GaAl4PAs4 (space group Imm2), at 6 gigapascals | DFT (PBEsol) | calculated band gap: 1.21 eV
Mo2Sn3Sb (space group Fmm2) | AM05 (remark: doubtful: it includes the strain energy of another functional's geometry) | formation energy: -0.05 eV/atom
HfZnCuAl (space group F-43m) | HSE06 hybrid DFT (remark: doubtful) | density of states within about 0.2 eV of the Fermi level: 0.275 states/eV per atom | mean Fermi velocity: 6.268 10⁵ m/s
CuGaSn (space group P4/nmm) | DFT (PBEsol) | lowest optical phonon at the zone centre (negative if imaginary): 58.74 cm⁻¹ | resistivity from phonons at 300 K (in the basal plane): 8.965 μΩ cm | resistivity from phonons at 300 K (along c): 11.96 μΩ cm | electron-phonon coupling constant λ: 0.533 | electrons' mean free path at 300 K: 10.22 nm
Mn4Ru2Al3Ga3 (space group I4/mmm) | r2SCAN+rVV10 | density of states within about 0.4 eV of the Fermi level: 0.449 states/eV per atom | spin polarisation near the Fermi level: -27.32 % | largest spin moment on one atom: 3.237 μB
Ca2PdPtN2 (space group Pmmm) | DFT (PBEsol) (remark: doubtful) | resistivity at 300 K: 5.6 μΩ cm
fcc Ir (space group Fm-3m), -2.25% uniaxial strain along [111], other dimensions held | DFT (PBEsol) | resistivity at 300 K: 3.9 μΩ cm [experiment: unstrained Ir (A1 (fcc), Fm-3m): resistivity 4.93 μΩ cm (273 K)]
RbAsS2 (space group Cc), +2% biaxial strain in the (010) plane, other dimensions held | SCAN+rVV10 | energy relative to the unstrained cell: 3.290 meV/atom | mean in-plane stress, positive in tension: 0.878 GPa
NaGeCl3 (space group R3c), ε_biax = +1.5% in the (0001) plane | vdW-DF2 | volume: 28.3 Å³/atom
MnRhCoSi (space group F-43m) | HSE06 hybrid DFT | magnetic moment: 1.27 μB/atom
Cs2SrGe2Se2S2 (space group C2/m), using the Cs2SrSn2Se2S2 cell parameters | DD-PBE0 | calculated band gap: 1.98 eV
TiFeIrZn (space group F-43m) | r2SCAN+rVV10 (remark: doubtful) | density of states within about 0.2 eV of the Fermi level: 0.907 states/eV per atom | mean Fermi velocity: 2.711 10⁵ m/s | spin polarisation near the Fermi level: -43.99 % | largest spin moment on one atom: 2.496 μB
ScAuPtZn (space group F-43m) | DFT (PBEsol) (remark: without LO-TO splitting) | highest zone-center phonon: 237 cm-1
TaNbAg (space group P4/nmm) | PET-MAD-S 1.6 (machine-learned potential) | shear modulus (Hill average): 36.02 GPa | Young's modulus (Hill average): 99.15 GPa | elastic constant C11: 163.1 GPa | elastic constant C12: 131.4 GPa | elastic constant C13: 113.2 GPa | elastic constant C33: 162.3 GPa
BVO4 (space group I41/amd) | DFT (PBEsol) | elastic constant C13: 170.2 GPa | elastic constant C33: 660.5 GPa | elastic constant C44: 183.3 GPa | Poisson's ratio (Hill average): 0.236 | longitudinal speed of sound in a polycrystal: 10.75 km/s | transverse speed of sound in a polycrystal: 6.318 km/s
SrCaZr2N4 (space group P4mm), using the SrCaTi2N4 cell parameters | r2SCAN meta-GGA (remark: without LO-TO splitting) | highest zone-center phonon: 899 cm-1